LaGaTe2 (P21/m) by r2SCAN meta-GGA => theoretical density 6.43 g/cm^3, formation energy ΔE_cp relative to the most competing phases 39 meV per atom, atomisation energy per atom 4.08 eV/atom
Ba3Cu4Sb4 (C2/m) by r2SCAN meta-GGA => E_form -0.68 eV/atom
Y4CN (#74) by r2SCAN+rVV10 => V/N 21.7 Å3/atom
Ba2Mg3Si4 (barium magnesium silicide) (#12) by r2SCAN meta-GGA => average vacancy-set energy 1.04 eV
MgHgSi2P4 (I-4), (110) surface by HSE06, as a correction to r2SCAN+rVV10 (remark: from the mean of two faces 0.4 eV apart) => IP (HSE06) 5.90 eV, HSE06 electron affinity of the most stable surface 3.72 eV
Pr2O2Te (#139), (001) slab by r2SCAN meta-GGA (remark: may be polar) => γ_surf 1.63 J/m^2
BaSrMgWO6 (#216) by r2SCAN (on a learned potential's structures, which DFT didn't relax again where its forces were small, with any size correction from that potential's own relaxations) => hydrogen interstitial migration energy along the most favorable pathway 0.703 eV
Hg2ZnTe3 (mercury zinc telluride) (#9), Se interstitial defect by r2SCAN+rVV10 => binding energy for single-Se insertion -1.06 eV, relaxation volume of one Se interstitial 26.5 Å^3, change in the cell's net magnetic moment due to a single selenium interstitial 0.00 μ_B
BiP5 (P-1) by r2SCAN+rVV10 => V/N 22.1 Å3/atom
ZrNb2C3 (Immm) by r2SCAN meta-GGA => r2SCAN E_ad(CO) -0.752 eV
Zn4V2O9 (zinc vanadium oxide) (#4), Ta replacing vanadium by r2SCAN, against HSE06's band edges => donor CTL below the CB minimum 3.34 eV, depth of the defect's deepest level from the nearer band edge 0.65 eV
rock-salt NbC (#225) by r2SCAN meta-GGA => mean linear thermal expansion coefficient at 300 K within the full quasi-harmonic approximation (r2SCAN) 7.0 ×10⁻⁶ K⁻¹, proportion of the positive part of the thermal expansion coefficient α at 300 K cancelled by phonons with Grüneisen parameter γ < 0, from the r2SCAN functional 0.00 % [measured: linear thermal expansion coefficient = 6.6 10⁻⁶/K (B1 (NaCl), MC_x)]
Zn2TaN3 (Cmc21) by derived from a search for surface states (r2SCAN) => semilocal E_g(surface)/E_g(bulk) 97 %
SrV8O18 (P2/c) by r2SCAN+U => theoretical energy band gap 0.79 eV
CaPtSi (calcium platinum silicide) (#14), (20-1) slab by r2SCAN meta-GGA => γ_surf 0.99 J/m^2
GdMo5O8 (P21/c), (010) surface by r2SCAN+U => energy of adsorption E_ad of H bound to an anion -0.62 eV
Li2MnSi4O10 (#2), (010) slab by r2SCAN meta-GGA => H2O adsorption energy at a metal or metalloid cation site -1.07 eV, NH3 adsorption energy at a metal or metalloid cation site -1.11 eV, adsorption energy difference (H2O minus NH3) at a metal or metalloid cation site 0.04 eV
Ga2GeTe (I-42d) by r2SCANh => E_form -0.26 eV/atom
TiPd5Si (titanium palladium silicide) (#123) by r2SCAN+rVV10 => modulus of rigidity 80 GPa, Young's modulus 212 GPa
Sc-Mg-Tc compound Sc3Mg2Tc (#164) by r2SCAN+rVV10 => theoretical density 3.86 g/cm^3, formation energy ΔE_cp relative to the most competing phases 84 meV per atom, atomisation energy per atom 3.88 eV/atom, density of states at the Fermi energy 0.72 per eV per atom
Ag2SnTeSe2 (#36) by r2SCAN+rVV10 => E_form -0.20 eV/atom
BiScSe3 (bismuth scandium selenide) (#62) by HSE06 hybrid DFT => V/N 27.2 Å3/atom
Ag2CuSbTe4 (#121) by r2SCAN meta-GGA => E_form -0.05 eV/atom
Gd(SH)S (#166), (0001) slab by r2SCAN+rVV10 => IP 4.92 eV
CuBe15O16 (Cm) by r2SCAN meta-GGA (remark: the magnetic order is undecided) => net magnetic moment μ 0.03 μB/atom
PtAl16Ti7O40 (platinum aluminum titanium oxide) (#42), (011) slab by r2SCAN meta-GGA => γ_surf 1.06 J/m^2
monoclinic LaTaO4 (#14) by HSE06 hybrid DFT => theoretical minimum direct band gap 5.16 eV
Li-Au compound LiAu7 (#225) by r2SCAN meta-GGA => net magnetic moment μ 0.00 μB/atom
Ni4GeB (C2/c) by r2SCAN meta-GGA => V/N 10.3 Å3/atom
Pb7GeO16 (#71) by r2SCAN meta-GGA => E_form -1.02 eV/atom
LuCoO3 perovskite (#62) by r2SCAN meta-GGA => compression modulus 231 GPa
K2Pt2Ge (potassium platinum germanide) (#164) by optB86b-vdW => barrier height for layer gliding 0.19 meV/Å², interlayer sliding barrier (at the harder gap if there are two) 0.19 meV/Å²